Simulation summary

compound; space group; case; theory; remark; result
Li2YScSeS3; Pm; -; GGA-PBEsol; without LO-TO splitting; highest Γ-point phonon frequency 332 cm-1
antiperovskite Ti3InN; -; under biaxial strain of +2% in the (001) plane, other dimensions fixed; vdW-DF3-opt1; -; lowest q = 0 optical phonon frequency ν_opt (minus sign if imaginary) 159.4 cm-1
Cd2 In1 K1 Se1 Te3; Cm, no. 8; -; r2SCAN+D3(BJ)-ATM; -; m_e* 0.14 m_e
hafnium niobium vanadium carbide (HfNbV2C4); Pmm2, no. 25; -; r²SCAN; -; N(E) within ~0.2 eV of E_F 0.410 states/eV per atom